K2ScRuO6 (Fm-3m, no. 225), Sr substituting for K, 1 of 8 replaced; HSE06; mean density of states in a window of roughly ±0.4 eV centred on EF 0.374 states/eV per atom